HSE06 gives a substitutional barium impurity at the lanthanum site (site 2 of 3) in La7Rh3 intermetallic (space group P6_3mc) (1 in 28) a calculated gap between filled and empty levels of 0.000 eV.